Simulation summary

[DFT-r2SCAN] MgZnO2 (Pmc2₁) with 6.25% In substitution for Zn (1.3×10²¹ cm⁻³), ordered alloy, neutral dopants in a periodic supercell, undoped r2SCAN lattice parameters, without SOC (remark: the same calculation in HSE06 missed its lab check): rigid-band optical effective mass of the undoped host along the a axis at the same electron density = 0.496 mₑ, b-axis optical effective mass of the pure host with the Fermi level rigidly shifted to give the same electron density = 0.516 mₑ, optical effective mass along the c axis (undoped host, rigid bands, same electron concentration) = 0.505 mₑ
[HSE06 on r²SCAN geometries] MgZnO2 (Pmc21) with Nb on 12.5% of the Mg sites (2.6×10²¹ cm⁻³), ordered alloy, periodic array of neutral dopants, at the undoped r2SCAN lattice, no spin-orbit coupling (remark: this method missed its lab check): rigid-band optical effective mass of the undoped host along the a axis at the same electron density = 0.567 mₑ, b-axis optical effective mass of the pure host with the Fermi level rigidly shifted to give the same electron density = 0.584 mₑ, optical effective mass along the c axis (undoped host, rigid bands, same electron concentration) = 0.574 mₑ